Simulation summary

Calculations on one N2 molecule in amorphous SiBCN with 8% H (modelled as Si28B24N54C8H10) with PBE0-D3(BJ) on r2SCAN+rVV10 geometries (remark: not checked against measurements; the glass is a bond-switching model; for the intact gas, which may also react with the glass; in some cells counted from a lower form of the glass, or what the saddle joins is unconfirmed, or the top is approximate, as no saddle converged) yield a diffusion energy barrier ΔE$_{diff}$ (top of the easiest pathway through the glass, with the lowest-energy site as zero), median value for 5 cells of 1.60 eV.